First-principles data

Crystal  Space group  Case  Method  Remark  Result
reaction BCl$_{2}$(AsH$_{3}$)(g) + e⁻ → BCl(AsH$_{3}$)⁻(g, rearranged) + Cl(g)  -  -  CCSD(T)//ωB97X-D3(BJ)  not checked against measurements  thermochemical threshold energy at 0 K 0.64 eV
CoCp2 adsorbed on dried amorphous SiO2, with strained, exposed Si and 1.4 free OH per nm²  -  coverage 0.69 × 10¹⁴ cm⁻², molecular state  RPBE-D3//r²SCAN+rVV10  the same calculation in r2SCAN+rVV10 missed its lab check; one small patch, and a learned potential made the glass; the surface is metastable, as it has a lower form  adsorption energy (negative if bound) -0.98 eV
the first intermediate in the aqueous cleavage of the Si-N bond of Si(NH2)2(OH)-NHSiH3 (a cluster model of silicon nitride) by HF2⁻  -  3 further explicit waters, etchant at 1 mol/L, associative path; at this point: adduct  B3LYP-D4/C-PCM  -  Si-N distance (bond to the leaving group) 1.737 Å; Si-F distance (new bond) 1.729 Å; angle between the new bond and the bond to the leaving group 91 degrees
a-Ru$_{20}$Al$_{80}$  -  formed by rapid cooling of the melt  r²SCAN on PBEsol geometries  a learned potential made the glass  rough share of the projected density of states at the Fermi level (on Ru) 71 %; rough share of the projected density of states at the Fermi level (on Al) 29 %
amorphous Si$_{3}$N$_{4}$ with 4.3×10¹⁴ cm⁻² NH$_{2}$ and 4.3×10¹⁴ cm⁻² NH  -  HfCl4 adsorbed on a full inhibitor layer of butanoic acid (bound by nPrCOOH + NH2* → C4H7O2* + NH3; 4.3 per nm²), 1.16 nm² periodic slab model  transition-state theory on rev-vdW-DF2//r²SCAN+rVV10  not checked against measurements; one patch of a glass that a learned potential made; the slab has a lower form; with estimated vibrations  Arrhenius activation energy of molecular desorption (250 °C) 0.88 eV; log10 of the rate constant of molecular desorption in s⁻¹ (150 °C) 8.3; log10 of the rate constant of molecular desorption in s⁻¹ (250 °C) 10.3; log10 of the rate constant of molecular desorption in s⁻¹ (350 °C) 11.7
wurtzite GaN with 2.08% Li and 4.17% Si on the cation sublattice  -  no applied stress, one SQS realization with cell contents Ga$_{45}$Si$_{2}$LiN$_{48}$  r²SCAN+rVV10  not checked against measurements  static permittivity perpendicular to c (at fixed strain) 9.60; static permittivity along c (at fixed strain) 10.62
H segregated at the fcc Rh Σ5 (210)[001] symmetric tilt GB  -  interstitial occupancy, solute areal density of 6.19×10¹⁴ cm⁻²  LAK + Landauer transport  the same calculation in r2SCAN missed its lab check on pure metals' clean boundaries; may not be converged  specific resistance added to the clean boundary's 0.014 fΩ m²; specific resistance 0.316 fΩ m²; mean electron reflection probability 42.9 %; Landauer conductance per area 1.356 ×10¹⁵ S/m²
amorphous organosilicate dielectric (SiCOH) averaging 0.33 methyl groups per silicon atom (simulated as Si$_{30}$C$_{10}$O$_{55}$H$_{30}$)  -  reaction Si-CH3 + H2 → Si-H + CH4 of one molecule with one Si-CH3 bond, reactant complex at a single typical site: bond length 1.84 Å, Si under attack with 3 O and 1 C neighbors, departing C with 3 H and 1 Si neighbors at 111°, 111° and 111° to the bond  r²SCAN+rVV10  the glass is a bond-switching model  Bader charge of the attacked Si 3.16 e; Bader charge of the leaving C -0.75 e; Bader charge of the molecule's attacking H 0.01 e; Bader charge of the transferred H -0.01 e
freestanding monolayer h-BN with Si substituted at the N site  -  -  HSE06 hybrid DFT  such sites, shapes and spins missed their lab check  net spin moment (charge -1) 0.0 μB; distance from the Si atom to its nearest neighbour, B (charge -1) 1.96 Å; Bader charge of the Si atom (charge -1) 1.30 e
bare ruthenium(0001)  -  bis(ethylcyclopentadienyl)ruthenium adsorbed on a full inhibitor layer of benzotriazole (bound by benzotriazole → C6H5N3*; 1.9 per nm²), less one molecule per cell,, 1.57 nm² periodic slab model  r²SCAN+rVV10  -  shortest distance from the molecule's C to the surface's Ru 2.17 Å; shortest distance from the molecule's Ru to the surface's Ru 2.56 Å; height of the precursor's Ru above the undisturbed layer's top heavy atom -0.1 Å; net Bader charge of the adsorbed molecule -0.42 e
Y$_{3}$Ni$_{6}$Al$_{2}$ intermetallic  No. 229  at the r2SCAN equilibrium geometry  r²SCAN + spin-orbit coupling + Boltzmann transport with a constant mean free path  the same calculation in r2SCAN missed its lab check; the mean Hall coefficient's sign depends on the scattering that is assumed  ordinary weak-field Hall coefficient at 295 K (negative if electron-like) 5.92 ×10⁻¹⁰ m³/C
amorphous In-Ga-O with In:Ga = 1:2  -  O atom (bonded to 2 In and 2 Ga; 3.41 Å from the defect) at an O vacancy (charge 0; the missing O was bonded to 1 In and 2 Ga; nearest metals Ga at 1.6 Å, Ga at 1.8 Å, In at 2.2 Å, Ga at 3.2 Å and Ga at 3.5 Å)  LAK on r²SCAN geometries  such values missed their lab check; a learned potential made the glass  quadrupole coupling C_Q of ¹⁷O 1.15 MHz
gaseous YCp3  -  name: tris(cyclopentadienyl)yttrium  ωB97X-D3(BJ)  -  shortest Y-C distance (center to ligand) 2.644 Å; longest Y-C distance (center to ligand) 2.695 Å; Cp-Y-Cp angle 120 degrees
gas-phase dissociative ionization e⁻ + MoO2Cl(OiPr) → MoO2(OiPr)⁺ + Cl + 2 e⁻  -  -  PBE0-D3(BJ)//ωB97X-D3(BJ)  not checked against measurements  thermochemical threshold energy at 0 K 12.69 eV
diamond cubic silicon  No. 227  pair made of a platinum substitutional and an arsenic substitutional, charge -1, spin 1, about C3v symmetry, nucleus: Si with 4 Si at 2.36 Å, 5.93 Å from the atom with the most spin, mean of 6 alike  HSE06 hybrid DFT  the ground state is unsure; sensitive to the k-mesh; the isotropic part lacks core polarization  isotropic ²⁹Si hyperfine coupling a -20.3 MHz; axial ²⁹Si hyperfine coupling b (A∥ = a + 2b) -2.10 MHz
fifth transition state in the aqueous cleavage of the Si-N bond of Si(NH2)2-NH in the ring Si(NH2)2NH(SiH2NH) (a cluster model of silicon nitride) by acid hydrolysis with H3O⁺  -  3 further explicit waters, etchant at 1 mol/L, associative path; at this point: Si-N breaks  B3LYP-D4/C-PCM  -  Si-N distance (bond to the leaving group) 2.406 Å; magnitude of the imaginary frequency 119 cm-1